In5AgTe4Se4 in P-42m
functional: r2SCAN+rVV10
silver electric field gradient (Vzz): -1.21 ×10²¹ V/m²
Ag quadrupolar asymmetry parameter ηQ: 0.00
tellurium electric field gradient (Vzz): -39.5 ×10²¹ V/m²
Te quadrupolar asymmetry parameter ηQ: 0.22
selenium electric field gradient (Vzz): -16.1 ×10²¹ V/m²
Se quadrupolar asymmetry parameter ηQ: 0.02

Pd8P2Te in C2/m
functional: r2SCAN meta-GGA
volume-normalized absorption cross section of a small nanosphere in water (400–700 nm): 19 μm²/μm³
volume-normalized absorption cross section of a small nanosphere in water (700–1350 nm): 5.2 μm²/μm³